Calculated properties

a-Se-Sb-Te-Ge (25 at.% Sb, 25 at.% Te and 13 at.% Ge, balance Se)
functional: r²SCAN+rVV10
remark: a learned potential made the glass
harmonic lattice specific heat C_V at 100 K: 0.190 J/(g K)
harmonic lattice specific heat C_V at 150 K: 0.217 J/(g K)
harmonic lattice specific heat C_V at 200 K: 0.229 J/(g K)
harmonic lattice specific heat C_V at 250 K: 0.235 J/(g K)
harmonic lattice specific heat C_V at 300 K: 0.238 J/(g K)
harmonic lattice specific heat C_V at 400 K: 0.242 J/(g K)

amorphous W50Nb32Ni18
functional: r²SCAN
remark: a learned potential made the glass; some cells are partly ordered
harmonic lattice specific heat C_V at 500 K: 0.185 J/(g K)
harmonic lattice specific heat C_V at 600 K: 0.186 J/(g K)

a-Si₂₀.₉La₁₄.₁Al₅.₂O₃₇.₇N₂₂.₁
functional: r²SCAN+rVV10
remark: a learned potential made the glass
average Born effective charge of Al: 2.79 e
average Born effective charge of La: 3.99 e
average Born effective charge of N: -2.50 e
average Born effective charge of O: -2.14 e
average Born effective charge of Si: 3.12 e

amorphous Zr oxynitride with 50% N
functional: r²SCAN+rVV10
remark: a learned potential made the glass
density: 5.56 g/cc

a-Si₃₃.₃Ba₈.₉O₂₂.₆N₃₅.₃
functional: r²SCAN with HSE06's shift
remark: a learned potential made the glass
computed band gap energy by the Tauc method: 4.482 eV
n (λ = 633 nm): 1.857

a-Si₄₂.₄O₂.₉N₅₄.₇
functional: r²SCAN+rVV10
remark: a learned potential made the glass; this method failed its lab check; its conductivities tend to be low
Allen-Feldman thermal conductivity at 600 K: 1.91 W/mK

a-Si-Ca-Al-O (cation ratio Si:Ca:Al = 36:35:29)
functional: r²SCAN+rVV10
remark: a learned potential made the glass
Cahill-Pohl lower limit to the thermal conductivity at 300 K: 1.1 W/mK
Cahill–Pohl κ_min in the high-temperature limit: 1.3 W/mK
longitudinal elastic wave speed: 6.22 km/s
v_T: 3.44 km/s

amorphous Ta74Si26 oxide
functional: r²SCAN+rVV10
remark: a learned potential made the glass
average Born effective charge of O: -2.25 e
average Born effective charge of Si: 3.88 e
average Born effective charge of Ta: 5.85 e

amorphous Ge9In7Te72S12
functional: r²SCAN+rVV10
remark: a learned potential made the glass; this method failed its lab check; its conductivities tend to be low
Allen-Feldman thermal conductivity at 100 K: 0.124 W/mK
Allen-Feldman thermal conductivity at 150 K: 0.128 W/mK
Allen-Feldman thermal conductivity at 200 K: 0.130 W/mK
Allen-Feldman thermal conductivity at 250 K: 0.131 W/mK
Allen-Feldman thermal conductivity at 400 K: 0.131 W/mK
Allen-Feldman thermal conductivity at 500 K: 0.132 W/mK

a-Bi-Ga-Te-O (cation ratio Bi:Ga:Te = 46:40:14)
functional: r²SCAN+rVV10
remark: a learned potential made the glass; this method failed its lab check; its conductivities tend to be low
harmonic Allen-Feldman heat conductivity at 300 K: 0.479 W/mK
thermal diffusivity κ/(ρc) at 300 K: 0.231 mm²/s

a-Te-Ge-Sb (24 at.% Ge and 8 at.% Sb, balance Te)
functional: r²SCAN+rVV10
remark: a learned potential made the glass
density: 5.49 g/cc

amorphous B65Al35 oxide
functional: r²SCAN+rVV10
remark: a learned potential made the glass
density: 2.22 g/cc

amorphous Hf74Ti26 oxide
functional: r²SCAN
remark: a learned potential made the glass
static relative permittivity ε_r: 21.763

a-Te-Ga-Ge (12 at.% Ga and 7 at.% Ge, balance Te)
functional: a learned potential
density: 5.470 g/cc
number density of atoms: 28.201 atoms/nm³
average coordination number Z: 2.623

a-Ti-Zn-Ta-O (cation ratio Ti:Zn:Ta = 76:17:7)
functional: r²SCAN+rVV10
remark: a learned potential made the glass
density: 4.59 g/cc

amorphous Ta52Ti21Nb7Te20 oxide
functional: r²SCAN+rVV10
remark: a learned potential made the glass
electronic dielectric constant: 4.66
total static dielectric constant: 24.0